Simulation summary

amorphous In-Ga-Zn-O (In:Ga:Zn = 10:1:1), O atom (neighbours Zn at 2.02 Å (which has 4 O), In at 2.05 Å (5 O), In at 2.12 Å (6 O)), undefected host, quenched structure no. 6
functional: r²SCAN
remark: not checked against measurements; a learned potential made the glass
initial-state O 1s binding energy relative to the average for oxygen in the defect-free film: 0.02 eV

amorphous In-Ga-Zn-O (In:Ga:Zn = 5:1:3), O atom (bonded to 2 In, 1 Ga and 1 Zn; 3.40 Å from the defect) at interstitial H (charge +1; as a hydroxyl; nearest metals Zn at 2.4 Å, Zn at 2.5 Å, Zn at 2.5 Å, In at 2.6 Å and In at 2.7 Å)
functional: r²SCAN
remark: not checked against measurements; a learned potential made the glass; the structure isn't a minimum in HSE06; includes a lasting rearrangement of the glass; without the cell's charged background, about 0.2 eV higher per unit of positive charge; with the core hole its sign may differ
initial-state O 1s binding energy relative to the average for oxygen in the defect-free film: 0.35 eV
initial-state chemical shift of the O 1s XPS binding energy from the same atom's defect-free value: 0.07 eV

amorphous InZnO_x (In/Zn = 2/1), O atom (bonded to 3 In and 1 Zn; 3.90 Å from the defect) at an O vacancy holding two H (charge 0; as two H on metals; the missing O was bonded to 4 In; nearest metals In at 1.9 Å, In at 2.1 Å, In at 2.4 Å, In at 2.6 Å and In at 3.4 Å)
functional: r²SCAN
remark: not checked against measurements; a learned potential made the glass; with the core hole its sign may differ
initial-state O 1s binding energy relative to the average for oxygen in the defect-free film: -0.18 eV
initial-state chemical shift of the O 1s XPS binding energy from the same atom's defect-free value: -0.12 eV

In2O3 (amorphous), O atom (bonded to 3 In; 3.00 Å from the defect) at an O vacancy holding two H (charge 0; as two H on metals; the missing O was bonded to 4 In; nearest metals In at 2.1 Å, In at 2.2 Å, In at 2.4 Å, In at 2.9 Å and In at 3.9 Å)
functional: r²SCAN
remark: not checked against measurements; a learned potential made the glass; with the core hole its sign may differ
initial-state O 1s binding energy relative to the average for oxygen in the defect-free film: -0.62 eV
initial-state chemical shift of the O 1s XPS binding energy from the same atom's defect-free value: 0.01 eV

amorphous InZnO_x (In/Zn = 1/5), O atom (bonded to 4 Zn; 2.23 Å from the defect) at an O vacancy holding one H (charge +1; as H on metal; the missing O was bonded to 4 Zn; nearest metals Zn at 1.9 Å, Zn at 2.0 Å, Zn at 2.1 Å, Zn at 3.1 Å and Zn at 3.1 Å)
functional: r²SCAN
remark: not checked against measurements; a learned potential made the glass; without the cell's charged background, about 0.2 eV higher per unit of positive charge; with the core hole its sign may differ
initial-state O 1s binding energy relative to the average for oxygen in the defect-free film: 0.06 eV
initial-state chemical shift of the O 1s XPS binding energy from the same atom's defect-free value: 0.17 eV

amorphous In-Ga-Zn oxide (In:Ga:Zn = 1:4:1), O atom (neighbours Ga at 1.79 Å (which has 4 O), In at 2.09 Å (5 O), In at 2.14 Å (4 O); 2.48 Å from the defect) at interstitial H (charge -1; as H on metal; nearest metals In at 1.9 Å, In at 2.1 Å, Ga at 2.8 Å, In at 3.0 Å and Ga at 3.0 Å)
functional: r²SCAN
remark: not checked against measurements; a learned potential made the glass; usually not the lowest form at this charge; without the cell's charged background, about 0.2 eV higher per unit of positive charge; with the core hole its sign may differ
initial-state O 1s binding energy relative to the average for oxygen in the defect-free film: -0.61 eV
initial-state chemical shift of the O 1s XPS binding energy from the same atom's defect-free value: -0.81 eV

amorphous InGaO_x (In/Ga = 1/5), O atom (bonded to 3 Ga; 3.23 Å from the defect) at an O vacancy holding one H (charge +1; as H on metal; the missing O was bonded to 1 In and 2 Ga; nearest metals Ga at 1.9 Å, Ga at 2.1 Å, In at 2.2 Å, Ga at 3.6 Å and Ga at 3.6 Å)
functional: r²SCAN
remark: not checked against measurements; a learned potential made the glass; without the cell's charged background, about 0.2 eV higher per unit of positive charge; with the core hole its sign may differ
initial-state O 1s binding energy relative to the average for oxygen in the defect-free film: 0.58 eV
initial-state chemical shift of the O 1s XPS binding energy from the same atom's defect-free value: 0.17 eV

amorphous In-Ga-Zn-O (In:Ga:Zn = 2:1:3), O atom (bonded to 4 In; 3.09 Å from the defect) at an O vacancy (charge 0; the missing O was bonded to 3 In and 1 Zn; nearest metals In at 1.7 Å, Zn at 1.9 Å, In at 2.5 Å, In at 2.6 Å and In at 3.2 Å)
functional: r²SCAN
remark: not checked against measurements; a learned potential made the glass; includes a lasting rearrangement of the glass; with the core hole its sign may differ
initial-state O 1s binding energy relative to the average for oxygen in the defect-free film: 0.17 eV
initial-state chemical shift of the O 1s XPS binding energy from the same atom's defect-free value: -0.06 eV

amorphous InGaO_x (In/Ga = 3/1), O atom (bonded to 2 In and 1 Ga; 3.35 Å from the defect) at interstitial H (charge -1; as a hydroxyl; nearest metals Ga at 2.3 Å, In at 2.7 Å, In at 2.8 Å, In at 2.9 Å and In at 3.1 Å)
functional: r²SCAN
remark: not checked against measurements; a learned potential made the glass; metals trap two of the electrons, and in HSE06 such forms are almost never as stable as charge +1; includes a lasting rearrangement of the glass; without the cell's charged background, about 0.2 eV higher per unit of positive charge; with the core hole its sign may differ
initial-state O 1s binding energy relative to the average for oxygen in the defect-free film: -0.32 eV
initial-state chemical shift of the O 1s XPS binding energy from the same atom's defect-free value: -0.74 eV

amorphous In-Ga-Zn oxide (In:Ga:Zn = 2:3:1), O atom (neighbours Ga at 1.87 Å (which has 4 O), In at 2.20 Å (6 O), Zn at 2.22 Å (5 O), In at 2.24 Å (6 O)), defect-free, quenched sample 7
functional: r²SCAN
remark: not checked against measurements; a learned potential made the glass
initial-state O 1s binding energy relative to the average for oxygen in the defect-free film: -0.01 eV

amorphous In-Ga-Zn-O (In:Ga:Zn = 1:1:2), O atom (bonded to 1 In and 2 Ga; to 1 In, 1 Ga and 1 Zn without the defect; 2.48 Å from the defect) at interstitial H (charge -1; as H on metal; nearest metals Zn at 1.6 Å, In at 1.9 Å, Ga at 2.5 Å, Ga at 3.0 Å and Ga at 3.4 Å)
functional: r²SCAN
remark: not checked against measurements; a learned potential made the glass; usually not the lowest form at this charge; includes a lasting rearrangement of the glass; without the cell's charged background, about 0.2 eV higher per unit of positive charge; with the core hole its sign may differ
initial-state O 1s binding energy relative to the average for oxygen in the defect-free film: -0.22 eV
initial-state chemical shift of the O 1s XPS binding energy from the same atom's defect-free value: -0.12 eV

amorphous In-Ga-Zn-O (In:Ga:Zn = 4:1:1), O atom (bonded to 3 In and 1 Ga; 2.84 Å from the defect) at an O vacancy holding one H (charge -1; as H on metal; the missing O was bonded to 3 In; nearest metals In at 1.4 Å, In at 2.2 Å, In at 2.6 Å, In at 3.6 Å and Ga at 3.8 Å)
functional: r²SCAN
remark: not checked against measurements; a learned potential made the glass; metals trap two of the electrons, and in HSE06 such forms are almost never as stable as charge +1; includes a lasting rearrangement of the glass; without the cell's charged background, about 0.2 eV higher per unit of positive charge; with the core hole its sign may differ
initial-state O 1s binding energy relative to the average for oxygen in the defect-free film: 0.33 eV
initial-state chemical shift of the O 1s XPS binding energy from the same atom's defect-free value: 0.08 eV

amorphous InZnO_x (In/Zn = 1/2), O atom (bonded to 3 In and 1 Zn; 3.55 Å from the defect) at interstitial H (charge +1; as a hydroxyl; nearest metals Zn at 2.3 Å, In at 2.7 Å, Zn at 2.8 Å, In at 2.9 Å and Zn at 3.0 Å)
functional: r²SCAN
remark: not checked against measurements; a learned potential made the glass; includes a lasting rearrangement of the glass; without the cell's charged background, about 0.2 eV higher per unit of positive charge; with the core hole its sign may differ
initial-state O 1s binding energy relative to the average for oxygen in the defect-free film: 0.09 eV
initial-state chemical shift of the O 1s XPS binding energy from the same atom's defect-free value: 0.04 eV

amorphous Ga-Zn oxide (Ga:Zn = 1:1), O atom (bonded to 2 Ga and 1 Zn; 3.56 Å from the defect) at interstitial H (charge +1; as a hydroxyl; nearest metals Zn at 2.2 Å, Ga at 2.3 Å, Zn at 2.4 Å, Zn at 2.6 Å and Ga at 2.6 Å)
functional: r²SCAN
remark: not checked against measurements; a learned potential made the glass; without the cell's charged background, about 0.2 eV higher per unit of positive charge; with the core hole its sign may differ
initial-state O 1s binding energy relative to the average for oxygen in the defect-free film: 0.04 eV
initial-state chemical shift of the O 1s XPS binding energy from the same atom's defect-free value: 0.11 eV

amorphous In-Ga-Zn-O (In:Ga:Zn = 3:2:1), O atom (bonded to 2 In and 1 Ga; 3.98 Å from the defect) at interstitial H (charge +1; as a hydroxyl; nearest metals Zn at 2.4 Å, In at 2.5 Å, Zn at 2.5 Å, Ga at 2.6 Å and Zn at 2.7 Å)
functional: r²SCAN
remark: not checked against measurements; a learned potential made the glass; without the cell's charged background, about 0.2 eV higher per unit of positive charge; with the core hole its sign may differ
initial-state O 1s binding energy relative to the average for oxygen in the defect-free film: 0.17 eV
initial-state chemical shift of the O 1s XPS binding energy from the same atom's defect-free value: 0.09 eV

amorphous InGaZnO4 cooled from the melt at 270 K/ps, O atom (bonded to 1 In and 2 Ga; 3.13 Å from the defect) at an O vacancy (charge +2; the missing O was bonded to 1 In, 1 Ga and 1 Zn; nearest metals Zn at 1.9 Å, In at 2.2 Å, Zn at 2.5 Å, Ga at 3.1 Å and Zn at 3.4 Å)
functional: r²SCAN
remark: not checked against measurements; a learned potential made the glass; includes a lasting rearrangement of the glass; without the cell's charged background, about 0.2 eV higher per unit of positive charge; with the core hole its sign may differ
initial-state O 1s binding energy relative to the average for oxygen in the defect-free film: -0.12 eV
initial-state chemical shift of the O 1s XPS binding energy from the same atom's defect-free value: 0.08 eV

amorphous In-Ga-Zn-O (In:Ga:Zn = 3:1:1), O atom (bonded to 2 In and 1 Zn; 3.66 Å from the defect) at an O vacancy holding one H (charge -1; as H on metal; the missing O was bonded to 3 In and 1 Zn; nearest metals In at 2.0 Å, Zn at 2.2 Å, In at 2.3 Å, In at 2.3 Å and Ga at 3.0 Å)
functional: r²SCAN
remark: not checked against measurements; a learned potential made the glass; it may ionize in a larger cell; metals trap two of the electrons, and in HSE06 such forms are almost never as stable as charge +1; includes a lasting rearrangement of the glass; without the cell's charged background, about 0.2 eV higher per unit of positive charge; with the core hole its sign may differ
initial-state O 1s binding energy relative to the average for oxygen in the defect-free film: -0.13 eV
initial-state chemical shift of the O 1s XPS binding energy from the same atom's defect-free value: -0.19 eV

amorphous GaZnO_x (Ga/Zn = 1/5), O atom (bonded to 1 Ga and 3 Zn; 3.81 Å from the defect) at interstitial H (charge -1; as H on metal; nearest metals Zn at 1.6 Å, Zn at 1.8 Å, Zn at 3.0 Å, Zn at 3.0 Å and Zn at 3.2 Å)
functional: r²SCAN
remark: not checked against measurements; a learned potential made the glass; usually not the lowest form at this charge; without the cell's charged background, about 0.2 eV higher per unit of positive charge; with the core hole its sign may differ
initial-state O 1s binding energy relative to the average for oxygen in the defect-free film: -0.11 eV
initial-state chemical shift of the O 1s XPS binding energy from the same atom's defect-free value: -0.16 eV

amorphous In-Ga-Zn-O (In:Ga:Zn = 1:3:6), O atom (bonded to 1 Ga and 2 Zn; 3.29 Å from the defect) at an O vacancy holding two H (charge +2; as one H on metal and a hydroxyl; the missing O was bonded to 1 Ga and 3 Zn; nearest metals Ga at 1.6 Å, Zn at 2.1 Å, Zn at 2.1 Å, Zn at 2.6 Å and In at 3.4 Å)
functional: r²SCAN
remark: not checked against measurements; a learned potential made the glass; without the cell's charged background, about 0.2 eV higher per unit of positive charge; with the core hole its sign may differ
initial-state O 1s binding energy relative to the average for oxygen in the defect-free film: -0.12 eV
initial-state chemical shift of the O 1s XPS binding energy from the same atom's defect-free value: 0.03 eV

amorphous InZnO_x (In/Zn = 5/1), O atom (bonded to 4 In; 3.33 Å from the defect) at an O vacancy (charge 0; the missing O was bonded to 3 In; nearest metals In at 1.7 Å, In at 1.8 Å, In at 2.1 Å, In at 3.5 Å and In at 3.8 Å)
functional: r²SCAN
remark: not checked against measurements; a learned potential made the glass; it may ionize in a larger cell; with the core hole its sign may differ
initial-state O 1s binding energy relative to the average for oxygen in the defect-free film: 0.17 eV
initial-state chemical shift of the O 1s XPS binding energy from the same atom's defect-free value: 0.20 eV

amorphous InGaO_x (In/Ga = 2/1), O atom (bonded to 2 In and 2 Ga; 3.88 Å from the defect) at an O vacancy (charge 0; the missing O was bonded to 1 In and 2 Ga; nearest metals In at 1.8 Å, Ga at 1.8 Å, Ga at 2.7 Å, Ga at 3.0 Å and In at 3.6 Å)
functional: r²SCAN
remark: not checked against measurements; a learned potential made the glass; the structure isn't a minimum in HSE06; it may ionize in a larger cell; with the core hole its sign may differ
initial-state O 1s binding energy relative to the average for oxygen in the defect-free film: 0.18 eV
initial-state chemical shift of the O 1s XPS binding energy from the same atom's defect-free value: -0.04 eV

amorphous In-Ga-Zn-O (In:Ga:Zn = 1:2:1), O atom (bonded to 3 Ga; 2.76 Å from the defect) at interstitial H (charge -1; as a hydroxyl; nearest metals Ga at 2.4 Å, Ga at 2.4 Å, In at 2.8 Å, Ga at 2.9 Å and Ga at 3.0 Å)
functional: r²SCAN
remark: not checked against measurements; a learned potential made the glass; it may ionize in a larger cell; metals trap two of the electrons, and in HSE06 such forms are almost never as stable as charge +1; includes a lasting rearrangement of the glass; without the cell's charged background, about 0.2 eV higher per unit of positive charge; with the core hole its sign may differ
initial-state O 1s binding energy relative to the average for oxygen in the defect-free film: 0.09 eV
initial-state chemical shift of the O 1s XPS binding energy from the same atom's defect-free value: 0.14 eV

amorphous In-Ga-Zn-O (In:Ga:Zn = 2:1:2), O atom (bonded to 2 In, 1 Ga and 1 Zn; 2.69 Å from the defect) at an O vacancy (charge +2; the missing O was bonded to 2 In, 1 Ga and 1 Zn; nearest metals Zn at 2.0 Å, Ga at 2.5 Å, In at 2.6 Å, In at 2.7 Å and Ga at 2.8 Å)
functional: r²SCAN
remark: not checked against measurements; a learned potential made the glass; without the cell's charged background, about 0.2 eV higher per unit of positive charge; with the core hole its sign may differ
initial-state O 1s binding energy relative to the average for oxygen in the defect-free film: 0.58 eV
initial-state chemical shift of the O 1s XPS binding energy from the same atom's defect-free value: 0.45 eV

amorphous Ga2O3, O atom (bonded to 3 Ga; 3.92 Å from the defect) at interstitial H (charge -1; as a hydroxyl; nearest metals Ga at 2.3 Å, Ga at 2.5 Å, Ga at 2.7 Å, Ga at 2.8 Å and Ga at 3.0 Å)
functional: r²SCAN
remark: not checked against measurements; a learned potential made the glass; metals trap two of the electrons; includes a lasting rearrangement of the glass; without the cell's charged background, about 0.2 eV higher per unit of positive charge; with the core hole its sign may differ
initial-state O 1s binding energy relative to the average for oxygen in the defect-free film: -0.01 eV
initial-state chemical shift of the O 1s XPS binding energy from the same atom's defect-free value: -0.03 eV